NiPd2Fe4Mn in P4/mmm, [100] axis strained uniaxially by +1.2%
functional: TPSS
magnetization M: 2.02 μ_B/atom

Ni2Fr2Br3Cl3 in R-3m
functional: PBEsol
magnetization M: 0.07 μ_B/atom

IrFeCaGe2 in F222, F222 configuration
functional: r2SCAN
magnetization M: 0.50 μ_B/atom

Fe6Mn in C2/m, [010] axis strained uniaxially by +3%
functional: HSE06
remark: not the ground state; doubtful: it relaxed to a cell whose proportions differ from the given one's by over 8%
magnetization M: 3.19 μ_B/atom

Cu7W in Fm-3m, same cell size and shape as WCo7
functional: BEEF-vdW
magnetization M: 0.17 μ_B/atom

CrNbF6 in P4/mmm, same cell size and shape as NbMoF6
functional: vdW-DF-cx
magnetization M: 0.50 μ_B/atom

C30H16N9 in P-1, pressurized to 2 GPa
functional: r2SCAN
magnetization M: 0.02 μ_B/atom

NiCoRhV in Pmmm
functional: r2SCAN
remark: doubtful
magnetization M: 0.21 μ_B/atom